Q: What does revTPSS give for In2AlSbAs2 (space group P-3m1)?
A: The density of states within about 0.2 eV of the Fermi level is 0.443 states/eV per atom.

Q: What does optPBE-vdW give for Y3Mg4Al2 (space group C2/m)?
A: The density of states within about 0.2 eV of the Fermi level is 0.629 states/eV per atom.

Q: What does MS-PBEl give for LaNi2In (space group P63/mmc)?
A: The density of states within about 0.2 eV of the Fermi level is 0.693 states/eV per atom.

Task: estimate the GGA-PBEsol result for Ti4W5 (space group P-3m1) (+2% biaxial strain in the (10-10) plane, other dimensions held).
Answer: density of states within about 0.2 eV of the Fermi level 1.380 states/eV per atom, energy relative to the unstrained cell 16.80 meV/atom and mean in-plane stress, positive in tension 8.243 GPa